DFT results

Task: estimate the DFT-r2SCAN result for the (1 0 0) Ni3Cu7 surface (C2/m) (12.4 Å film).
Answer: surface energy 2.27 J/m2

Task: estimate the optPBE-vdW result for a neutral Sn-on-Si antisite defect (SnSi) (4-fold site) in Sn3GeSi2N8 (R3m) (28-atom cell, from the pure elements).
Answer: formation energy 2.01 eV

Task: estimate the DFT-PBEsol result for a film, in (110) orientation, of Ta3MnRu2 (about 9 Å thick, with Fe for the outermost Mn).
Answer: mean distance to the nearest neighbour 2.592 Å, height between the outermost atoms 6.700 Å and distance from a replaced site to the nearest atom of the rest of the film 2.457 Å

Task: estimate the optPBE-vdW result for In5AlP4As2 (Pm).
Answer: computed widest gap near the Fermi level 0.508 eV and computed gap between filled and empty levels 0.508 eV

Task: estimate the DFT-HSE06 result for Ba2NiF6 (P-3m1).
Answer: computed band gap 6.46 eV

Task: estimate the DFT-r2SCAN result for Ga at the Zn position (GaZn) in Zn2AlNO2 (Cmc21) (1 in 12).
Answer: substitution energy 0.83 eV

Task: estimate the HISS result for a nanosheet of BaBi2O4 (R-3m) (3 layers).
Answer: computed band gap 3.56 eV

Task: estimate the r²SCAN+rVV10 result for Sc2Sb2Se3S3 (Pm).
Answer: hole mass (harmonic mean over directions) 0.593 m_e and energy of mixing from ScSbSe3 and ScSbS3 in the P21/m structure 9.821 meV/atom